Calculated properties

Al6Si5 (space group R-3c), +2% uniaxial strain along [0001]; DFT (r2SCAN); electron band mass 0.24 m_e
C18H12N4 (space group P-1); r2SCAN+rVV10; electron band mass 1.28 m_e
tetragonal Sr2Ca2Bi2Se (space group I4/mmm); DFT (r2SCAN); electron band mass 0.10 m_e
trigonal CsHgAlCl6 (space group P312); DFT (r2SCAN); electron band mass 0.99 m_e
rhombohedral Nb2Fe3Sn2 (space group R3m); BEEF-vdW; electron band mass 0.39 m_e
tetragonal Al4CN2Se (space group I-42m); PBEsol+D3(BJ); electron band mass 0.21 m_e
RbNaCdTe2 (space group Cm); DFT (r2SCAN); electron band mass 0.22 m_e
tetragonal NOBrF4 (space group I4cm), at 1 GPa; HSE06+D3; electron band mass 2.48 m_e
tetragonal GeSe2 (space group P41212); DFT (r2SCAN); electron band mass 0.57 m_e
hexagonal RbLiMoO4 (space group P63); DFT-PBEsol (remark: doubtful); electron band mass 5.07 m_e
monoclinic In4SiO8 (space group C2/m), at 4 GPa; DFT (r2SCAN); electron band mass 0.25 m_e
Ac2SiI2 (space group P-3m1); rev-vdW-DF2 (remark: doubtful: the gap is so narrow that the bands may be inverted); electron band mass 0.28 m_e
KTlCdSnSe4 (space group I222); revTPSS; electron band mass 0.46 m_e
monoclinic Ca4SbBr5 (space group C2/m), uniaxial strain ∥ [010]: +1.5%; DFT-PBEsol; electron band mass 0.46 m_e
layered hexagonal MgMoN2, +3% biaxial strain in (0001), no Poisson relaxation; DFT (r2SCAN); electron band mass 0.55 m_e
rhombohedral KHI2 (space group R-3m); DFT-PBEsol; electron band mass 0.45 m_e
orthorhombic Li3AgI4 (space group Amm2); PBEsol+U; electron band mass 0.28 m_e
vacancy-ordered double perovskite Cs2PtCl6, uniaxial strain ∥ [110]: +0.8%; GLLB-SC (remark: doubtful); electron band mass 1.03 m_e
orthorhombic Ti3WN6 (space group Cmc21), in the unit cell of Zr3WN6; DFT (r2SCAN); electron band mass 1.44 m_e
monoclinic SnF4 (space group C2/c); r2SCAN+rVV10; electron band mass 0.44 m_e
tetragonal CaAl2Te4 (space group P-42m); DFT (r2SCAN); electron band mass 0.23 m_e
triclinic C16H4Cl4N4 (space group P-1), ε_biax = -0.5% in the (001) plane; r2SCAN+rVV10; electron band mass 4.24 m_e
orthorhombic CdP2 (space group Pna21), ε_biax = +2% in the (100) plane; optB88-vdW; electron band mass 0.56 m_e
K5AuO2Se (space group P4/mmm); SCAN+rVV10; electron band mass 0.87 m_e
vacancy-ordered double perovskite Cs2TeBr6, uniaxial strain ∥ [001]: +1.5%; hybrid DFT (HSE06); electron band mass 0.49 m_e
cubic Bi2Si2O7 (space group Fd-3m); mBJ; electron band mass 0.43 m_e
hexagonal GaBN2 (space group P-6m2); TASK; electron band mass 0.87 m_e
bromellite (BeO), -3.6% uniaxial deformation along [1-100], cell otherwise fixed; MS1; electron band mass 0.61 m_e
monoclinic SrPb5Te6 (space group C2/m), ε_biax = -3% in the (001) plane; hybrid DFT (HSE06); electron band mass 0.15 m_e
orthorhombic ordered In0.2Ga0.8P0.4As0.6 (space group Imm2), uniaxial strain ∥ [010]: -3%; DFT (r2SCAN); electron band mass 0.08 m_e
half-Heusler TiPtGe, sheared by +3.6% between the [001] and [110] axes; DFT (r2SCAN) (remark: doubtful); electron band mass 0.59 m_e
trigonal ordered W0.5Mo0.5AsBr (space group P3m1), +2% biaxial strain in (0001), no Poisson relaxation; vdW-DF; electron band mass 0.62 m_e